Computed values

| Crystal | Space group | Case | Functional | Remark | Result |
|---|---|---|---|---|---|
| Ge2S2TeSe | - | freestanding sheet, +1.6% in-plane biaxial strain | DFT (r2SCAN) | - | calculated band gap 0.00 eV |
| HfZr2GeO8 | #21 | - | DFT-PBE | - | volume per atom 13.6 Å³/atom |
| Mg2ScGa3O8 | Cm | - | DFT (LDA) | - | me* 0.29 mₑ |
| molybdenum(VI) sulfide | - | freestanding sheet | DFT (LDA) | - | CBM depth below vacuum 5.56 eV |
| CdSbSnBr | Pmmn | -0.75% uniaxial strain along [010] | DFT-PBEsol | - | calculated band gap 0.00 eV |
| Ag2In2Sn | #8 | (100) plane strained biaxially by -1% | DFT-PBEsol | - | volume per atom 21.5 Å³/atom |
| SrSnS3 | #62 | uniaxial strain ∥ [100]: +3% | DFT-PBEsol | - | largest Sn–ligand distance in the first coordination shell 2.625 angstrom; average lateral strain -0.923 % |
| PbCaHf2O6 | #123 | at 1.5 GPa | DFT-PBEsol | - | me* 0.62 mₑ |
| LiSbSe2 | - | freestanding sheet | DFT-PBEsol | doubtful | work function Φ 4.59 eV |
| Ag3Sb | Pmm2 | - | DFT-PBEsol | - | min. optical phonon freq. at Γ (imag. as negative) 60.64 1/cm |
| zirconium disulphide | - | freestanding sheet, uniaxial strain εxx = +0.75%, x ∥ shortest lattice vector | DFT (r2SCAN) | - | ionization potential 6.80 eV |
| cadmium(II) selenide | - | freestanding sheet | LDA (VWN) | - | calculated band gap 0.31 eV |